DFT results

Formula & Space group & Functional & Remark & Volume per atom [A^3/atom] \\
\hline
Mn7FeNi8 & Fmmm, No. 69 & MACE-MPA-0 (machine-learned potential) & doubtful: it relaxed to a cell whose proportions differ from the given one's by over 8% & 12.5 \\
CdCl2-type CdBr2 & - & PBE+D3(BJ) & - & 29.0 \\